Computed values

Compound; Symmetry; Case; Method; Result; experiment
CsNaAg₄Te₃; No. 123; -; DFT (PBE); formation energy from the elements -0.42 eV/atom; -
Fe₂OBr₄; No. 2; -; r²SCAN+U+rVV10; "maximum magnetic moment on an individual atom 3.50 Bohr magnetons; magnetization 0.00 T; lowest energy among non-FM spin configurations, referenced to FM -199 meV per magnetic atom"; -
CeTl; No. 63; -; DFT (r2SCAN); formation energy from the elements -0.42 eV/atom; -
InTeI; No. 156; -; hybrid DFT (HSE06); calculated band-gap energy 1.80 eV; -
K₂BaSrAs₂; No. 11; -; r²SCAN+rVV10; magnetic moment per atom 0.00 μB/atom; -
Na3CuFeO4; C2221; transition: Curie; r²SCAN linear response, mean field; TC^MFA (linear response) 467 K; -
NaBa₃Ru; No. 194; -; r²SCAN+rVV10; volume 42.9 Å³/atom; -
Zn(SCN)₂; No. 82; -; hybrid DFT (HSE06); calculated band-gap energy 5.31 eV; -
CrSiB; Cmcm; -; DFT (PBE); "volumetric mass density 5.25 g/cm3; decomposition energy (negative if stable) 112 meV/atom; cohesive energy (E_coh) 5.26 eV/atom; total DOS at the Fermi energy 0.49 per eV per atom"; -
Cr2MnN; C2221; no spin; DFT (r2SCAN); "modulus of rigidity 142 GPa; modulus of elasticity 368 GPa"; -
MnNiRuSi; No. 216; -; DFT (r2SCAN); formation energy from the elements -0.47 eV/atom; -
CsNO2; P3121; -; r²SCAN+rVV10; formation energy from the elements -1.03 eV/atom; CsNO2 (cubic, Pm-3m): formation enthalpy -369.4 kJ/mol, or -0.9571 eV/atom (298 K)